GaN, complex of Ca on the Ga site and Mn on the Ga site, charge 0, spin 3/2, about Cs symmetry, nucleus: Ga with 4 N at 1.94 to 2.03 Å, 3.15 Å from the atom with the most spin | HSE06 hybrid DFT | nuclear quadrupole coupling constant (NQCC) of gallium-69: 20.0 MHz | asymmetry parameter of the electric-field-gradient (EFG) tensor: 0.04 | spin density integrated over the atom's Voronoi cell: 0.005 electrons | l = 0 projected spin population in the atom's PAW sphere: 0.003 electrons | spin-up minus spin-down p occupation in the atom's PAW sphere: 0.003 electrons | d-orbital spin population in the atom's PAW sphere: -0.001 electrons